Computed values

alpha-quartz SiO2 (P3221), C on O's site next to Mg on Si's site, in its lowest form at each charge by r2SCAN (remark: the spin is unsure; depends on the cell's size; its two charges lie on unlike sites or axes; not checked against measurements) -> pressure dependence of the (0/-1) level above EV, d(ET − EV)/dP 53 meV/GPa, pressure dependence of the (0/-1) level depth below EC, d(EC − ET)/dP 40 meV/GPa